- SrAuSi3 (space group #42): optPBE-vdW cell volume per atom 20.1 A^3/atom